First-principles data

r²SCAN gives layered hexagonal (held flat) GaN with Mg on 8.33% of the cation sites and Hf on 8.33% of the cation sites (clamped to the wurtzite phase's (0001) plane at 0% biaxial strain, one quasi-random Ga40Mg4Hf4N48 cell) (remark: not checked against measurements) an energy relative to the wz film of 436.0 meV per formula unit.
r²SCAN predicts that the Se–vacancy complex (Se_As–V_As) in GaAs (gallium arsenide) (spin magnetic moments of 0 and 1 μB in charge states +2 and +1, respectively) (remark: one charge is never the lowest (negative U); the pair isn't bound at some charges; one vibration describes it poorly; such values missed their lab check) has a Huang–Rhys factor on the q = +2 potential energy surface, starting from the q = +1 structure of 44, an effective phonon energy ħΩ in charge state +2, along the +2/+1 configuration coordinate of 11 meV, a Huang–Rhys factor on the q = +1 potential energy surface, starting from the q = +2 structure of 36 and an effective phonon energy ħΩ in charge state +1, along the +2/+1 configuration coordinate of 14 meV.
r2SCAN+rVV10 gives polar orthorhombic (Pca21) Hf0.5Zr0.5O2 with La on 3.12% of the cation sites and H on 1.56% of the anion sites (stress-free, one quasi-random Zr16Hf15LaO63H cell) an ECN of O of 3.4, an average bond length of O of 2.141 Å, an ECN of H of 2.9 and an average bond length of H of 2.094 Å.
HSE gives a Ga dangling bond back-bonded to three N atoms near the interface of SiO2 on the polar faces of Al0.25Ga0.75N (0.6 Å into the Al0.25Ga0.75N from interface 1, the metal face, (0001), of Al0.25Ga0.75N against SiO2, total charge 0, reaction: among the atoms of Ga-Cl + H2O, a step that breaks Al-Cl and forms Al-O) (remark: one path at one site in one model; not checked against measurements) an energy of the final state with respect to the neutral passivated site alone and a free H2O molecule of -1.31 eV.